Simulation summary

(10-10) surface of AlN with one NH2 group bonded to each outermost aluminum and one hydrogen atom to each outermost nitrogen, band of the N-H stretch of hydrogen-bonded NH bonded to Al and Hf (one mode per cell) at the reacting site after the step N-H* + HfCl4 → N-HfCl3* + HCl, 0.9 nm² per periodic cell
functional: r²SCAN+rVV10
remark: noisy force constants; the product may have lower forms; rough for a hydrogen-bonded group
anharmonic vibrational frequency in the Morse approximation: 3002 cm⁻¹

a-InGaZnO (In:Ga:Zn = 1:3:2), O atom (neighbours Ga at 1.79 Å (which has 3 O), Ga at 1.99 Å (5 O), In at 2.14 Å (5 O); 2.1 Å from the defect) at an O vacancy (charge +1; the missing O was bonded to 2 Ga and 1 Zn; nearest metals Zn at 2.0 Å, Ga at 2.3 Å, Ga at 2.4 Å, Ga at 3.0 Å and In at 3.4 Å)
functional: LAK on r²SCAN geometries
remark: not checked against measurements; a learned potential made the glass; this form is never the stable one in HSE06
isotropic hyperfine interaction constant of the ¹⁷O nucleus: -74.0 MHz
smallest-magnitude ¹⁷O A-tensor principal component: -61.0 MHz
¹⁷O hyperfine tensor eigenvalue of second-largest magnitude: -62.0 MHz
¹⁷O hyperfine coupling Azz (largest-magnitude principal value): -101 MHz

gas-phase dissociation TiF4(NCMe)⁻ (in loosely held pieces) → TiF3(NCMe)⁻ + F, NCMe: acetonitrile
functional: ωB97M-V//ωB97X-D3(BJ)
remark: not checked against measurements; a ground state's spin is unsure; spin-contaminated
fragmentation energy at 0 K: 6.15 eV

La-doped zinc-blende GaN (4.17% of cations replaced), fully relaxed Ga46La2N48 supercell, one special quasi-random structure
functional: PBEsol
remark: not checked against measurements
lattice parameter a: 4.540 Å

gas-phase dissociative electron attachment e⁻ + Mo(NtBu)(OH)2 → Mo(OH)2⁻ + NtBu
functional: PBE0-D3(BJ)//ωB97X-D3(BJ)
remark: not checked against measurements; a ground state's spin is unsure
thermochemical reaction threshold ΔE(0 K): 3.94 eV

amorphous SiO2 surface bearing 4.1 OH groups per nm², reaction [C6H4N3]* + Ru(EtCp)2 → EtCp* + [C6H4N3]Ru(EtCp) (Ru(EtCp)2 = bis(ethylcyclopentadienyl)ruthenium) at a full inhibitor layer of benzotriazole (bound by benzotriazole + OH* → C6H4N3* + H2O; 2.1 per nm²), supercell area 1.45 nm², p_gas = 10 Pa
functional: transition-state theory on optB88-vdW//r²SCAN+rVV10
remark: not checked against measurements; a higher saddle may lie on the way; from a constrained structure, not a true saddle; one patch of a glass that a learned potential made; the slab has a lower form; with estimated vibrations
common logarithm of the forward reaction rate coefficient (per second, from the adsorbed state) at 250 °C: -31.1

gas-phase ion-pair formation e⁻ + SiHMeCl → SiHCl⁻ + CH3⁺ + e⁻
functional: r²SCAN-D4//ωB97X-D3(BJ)
remark: not checked against measurements
thermochemical reaction threshold ΔE(0 K): 11.37 eV

silicon nitride wet-etch step in which aqueous HF with H3PO4 breaks the Si-N bond of the model cluster SiF3-NHSiH3, 3 extra explicit H2O, [preassociated etchant] = 1 M, associative mechanism
functional: PBE0-D3(BJ)/SMD//B3LYP-D4
remark: this method missed its lab check
free energy of adduct intermediate IM3 with respect to the isolated reactants at 25 °C: -37.1 kJ mol⁻¹
G_rel of the product complex (25 °C, reference: infinitely separated reactants): -46.7 kJ mol⁻¹

hydroxylated monoclinic HfO2(-111) surface (2.3 terminal OH/nm², 2.3 bridging OH/nm²), Hf atom (in Br2Hf; bonded to 2 Br, and to 3 O of the surface) of the adsorbed product of the step O-H* + O-HfBr3* → (O)2HfBr2* + HBr (earlier: HfBr4 binds at O-H and loses Br as HBr), θ = 0.76 nm⁻²
functional: r²SCAN on r²SCAN+rVV10 geometries
remark: the product may have lower forms
ground-state Bader charge of Hf: 2.41 e
Bader charge of Hf with the core hole (hole charge included): 2.46 e
screening electrons gained by the adsorbate with the core hole (Bader count, which overstates charge transfer): 0.55

clean molybdenum (110) surface, reaction Ru(C6H6)(chd) → Ru(C6H6)* + chd* (Ru(C6H6)(chd) = (benzene)(1,3-cyclohexadiene)ruthenium), supercell area 1.12 nm², p_gas = 10 Pa
functional: transition-state theory on r²SCAN+rVV10
remark: this method missed its lab check on sticking probabilities; from a constrained structure, not a true saddle; with estimated vibrations
log10 of the rate constant of the reverse reaction in s⁻¹ at 250 °C: 4.1

gas-phase reaction SiH4 → SiH2 + H2
functional: ωB97M-V//PBE0-D3(BJ)
remark: this method missed its lab check
molar enthalpy of reaction at 298 K: 235.3 kJ mol⁻¹

gas-phase dissociative electron attachment e⁻ + TiPhCl3 → TiCl3⁻ + Ph
functional: r²SCAN-D4//ωB97X-D3(BJ)
remark: not checked against measurements
thermochemical reaction threshold ΔE(0 K): 0.87 eV